{"compound": "H-covered Si(001)-(2×1) with rebonded SB step edges, apart from the reacting sites", "system": "reaction SiH3Cl(g) → SiH3* + Cl* (dissociative adsorption) at the two atoms of the upper terrace's last dimer (bare Si and bare Si), 4.73 nm² surface cell", "method": "transition-state theory on rev-vdW-DF2//r2SCAN+rVV10", "remark": "r2SCAN+rVV10 missed its lab check on barriers", "log10 of the rate constant of crossing the barrier in s⁻¹ (from the adsorbed state, 800 °C)": 10.8}